First-principles data

With HSE06-D3(BJ)//r²SCAN+rVV10 with a ωB97M-V cluster correction, we obtain for the reaction Ge2H6(g) → GeH3* + GeH3* (dissociative adsorption; GeH3 goes to the Si atom and GeH3 to the Ge atom) at the two atoms of one dimer (bare Si and bare Ge) on H-passivated Si₀.₅Ge₀.₅(001)-2×1, except at the reaction site, pseudomorphic to Si with −2.0% in-plane strain (2.36 nm² cell) (remark: not checked against measurements; one random arrangement of the alloy; other bonds change too; the product isn't quite the equation's) a reaction energy (from the separated reactants to the product) of -1.08 eV. Calculations on wurtzite ZnO with 4.17% of the anions replaced by S (stress-free, Zn48O46S2 cell) with r²SCAN+rVV10 yield a density of 5.700 g/cm³, an effective polar phonon frequency (perpendicular to c) of 397 cm-1 and an effective polar phonon frequency (along c) of 377 cm-1. With ωB97M-V//ωB97X-D3(BJ), we obtain for the gas-phase oxidative addition RhH(CO)3 + HI → RhH2I(CO)3 (remark: this method missed its lab check on transition metals' reaction enthalpies; the path may end in a higher isomer of the product) a reaction enthalpy at 298 K of -84.6 kJ/mol, a Gibbs energy of reaction at 100 °C and 1 bar of -27.4 kJ/mol, a Gibbs energy of reaction at 200 °C and 1 bar of -11.4 kJ/mol, a Gibbs energy of reaction at 300 °C and 1 bar of 4.5 kJ/mol and a Gibbs energy of reaction at 400 °C and 1 bar of 20.5 kJ/mol. Calculations on NaCl-type Ga₀.₇₅Sc₀.₂₅N with B substituting 4.17% of the cations (stress-free, one quasi-random Ga34Sc12B2N48 cell) with r²SCAN+rVV10 yield a volume per cation site of 19.88 Å³. With ωB97M-V without VV10//ωB97X-D3(BJ), we obtain for gaseous SiCl2(C2H4) (name: dichloro(ethylene)silicon) (remark: not checked against measurements) a mean static electronic polarizability of 11.2 Å³. With r²SCAN+rVV10, we obtain for a surface Mo atom (bonded to 10 Mo, and to O of the adsorbate; 0.1 Å above the adsorbate-free surface's top heavy atom; one of 2 alike) beside the adsorbed product of the step OMe* → O* + CH3* (earlier: OMe is adsorbed alone) on adsorbate-free Mo(110) (coverage 0.89 per nm²) (remark: the product may have lower forms) a shortest bond length Mo-Mo of 2.70 Å, a longest bond length Mo-Mo of 3.14 Å and a bond length Mo-O (to the adsorbate) of 2.03 Å. With ωB97M-V//r²SCAN+rVV10, we obtain for the reaction N-H* + HfCl4 → N-HfCl3* + HCl at a full inhibitor layer of pivalic acid (bound by tBuCOOH + NH2* → C5H9O2* + NH3; 3.4 per nm²), less one molecule per cell, on amorphous Si3N4 with 4.3 NH2 and 4.3 NH per nm² (1.16 nm² cell) (remark: not checked against measurements; from a constrained structure, not a true saddle; its edge-sharing tetrahedra may be unusually reactive; one patch of a glass that a learned potential made; the slab has a lower form; the true top may be higher) a transition-state energy (relative to the separated reactants) of 0.32 eV, an activation barrier (from the adsorbed state) of 2.02 eV and a shift of the transition-state energy by the inhibitor (inhibited less uninhibited surface, each at its best site) of 1.64 eV. With rev-vdW-DF2//r²SCAN+rVV10, we obtain for the reaction Ta(NMe2)5 → Ta(NMe2)4* + NMe2* (Ta(NMe2)5 = pentakis(dimethylamido)tantalum) on clean ruthenium (0001) surface (1.01 nm² cell) (remark: not checked against measurements) a reaction energy (from the separated reactants to the adsorbed products) of -2.60 eV. Calculations on gaseous CF3OCH2 with ωB97M-V//ωB97X-D3(BJ) (remark: not checked against measurements) yield an adiabatic electron affinity (the anion is rearranged) of 2.20 eV. Calculations on splitting of an adsorbed CF species into atomic C and atomic F, both adsorbed on Ir(111) with RPBE//rev-vdW-DF2 yield an activation barrier from the adsorbed reactant of 1.65 eV. Calculations on the gas-phase dissociative electron attachment e⁻ + LaBr2 → LaBr + Br⁻ with CCSD(T)//ωB97X-D3(BJ) (remark: not checked against measurements; a ground state's spin is unsure) yield a thermochemical threshold energy at 0 K of 1.22 eV. With ωB97M-V//ωB97X-D3(BJ), we obtain for removal of one neutral bromine atom from gaseous GeHBr₃⁻ to leave GeHBr₂⁻ (remark: not checked against measurements) a dissociation energy at 0 K of 1.77 eV.